First-principles data

With ωB97X, we obtain for GaAl₂P₂As [No. 156] (+2% uniaxial strain along [11-20]) a computed bandgap of 6.48 eV.
Calculations on Ge₂CSi₅ [No. 82] with HSE06 hybrid DFT yield a computed bandgap of 0.82 eV.
Calculations on YAuC₂ [No. 38] (on the lattice of YRhC2) with DFT-LDA yield a computed bandgap of 0.00 eV.
Calculations on AgInCl₄ [No. 82] (on the lattice of NaInCl4) with HSE06 hybrid DFT (remark: doubtful: it relaxed to a cell whose proportions differ from the given one's by over 8%) yield a computed bandgap of 3.91 eV.
Calculations on WO2 [Fm-3m] with MS-B86bl yield a computed bandgap of 0.00 eV.
Calculations on BaZnAl₃ [No. 107] with HISS yield a computed bandgap of 0.00 eV.
Calculations on lithium orthoantimonate [No. 218] with HSE06 hybrid DFT yield a computed bandgap of 4.35 eV.
Calculations on Sc2Se3 [C2/m] with HSE06 hybrid DFT yield a computed bandgap of 1.40 eV. In experiments on Sc2Se3 (Fddd), the band gap is 2.13 eV.